DFT results

Within PET-OMAD-S (machine-learned potential), Sr on the K site in K₂NaZnF₆ [I4/m] (1 out of 6) is found to have a ΔE_sub of -5.90 eV.
the Hf₄GaSnN₂(112̄0) surface [P6̄m2] (6.4 Å slab) was studied in r2SCAN meta-GGA, where its electronic density of states near the Fermi level (within about 0.2 eV) equals 0.492 states/eV per atom.
Within GGA-PBEsol, the lacunar spinel V₄GaS₈(001) surface [F4̄3m] (4.8 Å slab) is found to have a magnetic moment of 0.23 μ_B/atom.
Within r2SCAN meta-GGA, the HfPt₃Pd₄(010) surface [Immm] (8.0 Å slab) is found to have an electronic density of states near the Fermi level (within about 0.2 eV) of 0.848 states/eV per atom.